Calculations on a (001)-oriented surface of Ti2MoGe2Si4 (C222, orthorhombic) (19.6 Å film) with PET-OMat-S (machine-learned potential) yield a γ_surf of 1.7 J/m^2.

Calculations on the (101) surface of Cr3B2 (P4/mbm) (7.6 Å film) with HISS (remark: doubtful: it includes the strain energy of another functional's geometry) yield a γ_surf of 4.1 J/m^2.